Calculated properties

compound  space group  system  functional  remark  result
Sc2SiSe  C2/m  -  HSEsol  -  calculated energy band gap 0.00 eV
Zn3LaAl8  P3m1  -  LDA  doubtful: it includes the strain energy of another functional's geometry  formation enthalpy 0.05 eV atom⁻¹
Sr2NbO4  I4/mmm  -  r2SCAN+SOC  -  calculated energy band gap 0.00 eV
Mg2CdZnO4  Cm  +0.5% biaxial strain in the (001) plane  r²SCAN  -  static k value 7.6